DFT results

Compound & Case & Theory & Remark & Magnitude of the cation off-centring relative to the anions, perpendicular to the surface, at the centre of the film [Å] \\
\hline
Pca2_1 Hf₀.₅Zr₀.₅O₂ (010) slab in vacuum (7 cation layers) & P ∥ c, alternating Hf/Zr planes, unpassivated & r2SCAN+rVV10 & not checked against measurements & 0.004 \\